r2SCAN shifted to the HSE06 gap gives SrAl2SiO6 (space group #15) a direct absorption edge (α = 1 μm⁻¹) of 6.16 eV, a theoretical absorption threshold measured from the band-gap energy of 0.48 eV, a direct absorption edge (α = 10 μm⁻¹) of 7.45 eV, a direct optical absorption coefficient α at λ = 589 nm of 0.00 per μm and a maximum theoretical PV efficiency for a 0.5-micrometer-thick absorber (direct absorption only) of 0.0 %.
r2SCAN+rVV10 shifted to the HSE06 gap predicts that HfMo2O8 (hafnium molybdenum oxide) (space group #164) has a direct absorption edge (α = 1 μm⁻¹) of 4.89 eV, a theoretical absorption threshold measured from the band-gap energy of 0.10 eV, a direct absorption edge (α = 10 μm⁻¹) of 5.21 eV, a direct optical absorption coefficient α at λ = 589 nm of 0.00 per μm and a maximum theoretical PV efficiency for a 0.5-micrometer-thick absorber (direct absorption only) of 0.0 %.